First-principles data

GGA-PBEsol run on beta-silicon nitride, Nb replacing Si (NbSi), net charge +1 e (remark: its small supercell probably lowers the symmetry) finished: distance from Nb to N (the 2 nearest N) = 1.91 Å, stretching force constant between Nb and N (the 2 nearest N) = 21.4 eV/Å², distance from Nb to N (the 3rd nearest N) = 1.91 Å, stretching force constant between Nb and N (the 3rd nearest N) = 20.2 eV/Å², distance from Nb to N (the 4th nearest N) = 1.93 Å, stretching force constant between Nb and N (the 4th nearest N) = 18.7 eV/Å²
ωB97X-D3(BJ) run on gaseous SnCl2(OMe), name: dichloro(methoxo)tin finished: highest Hirshfeld spin population on one Cl atom = 0.14, Hirshfeld spin population on the methoxo ligand = 0.17
scalar-relativistic Hartree-Fock run on single gas-phase pair of neutral Li and Pd atoms, lowest state found, E(AB) − E(A) − E(B) (remark: not checked against measurements) finished: interaction energy (0.8 Å apart) = 63.72 eV, interaction energy (0.9 Å apart) = 39.45 eV, interaction energy (1 Å apart) = 24.56 eV, interaction energy (1.1 Å apart) = 15.47 eV, interaction energy (1.2 Å apart) = 9.889 eV, interaction energy (1.3 Å apart) = 6.351 eV
ωB97M-V/C-PCM//B3LYP-D4 run on Si–Ge bond cleavage in SiH2(GeH3)-GeH3 (a cluster model of SiGe) by NH3 in aqueous solution, direct mechanism with no adduct intermediate, 3 additional explicit waters, etchant concentration 1 mol/L (remark: this method missed its lab check; ωB97M-V's barriers for Ge and SiGe are far above those from measured etch rates) finished: Gibbs energy barrier at 25 °C (largest rise from the reactants or any minimum reached first) = 130.8 kJ/mol, log10 of the Eyring rate per bond in s⁻¹ (25 °C, 1 mol/L of etchant) = -10.1